Simulation summary

Q: What does r2SCANh give for tetragonal InTlTe2 (I4/mcm, no. 140)?
A: The net spin moment is 0.00 Bohr magnetons per atom.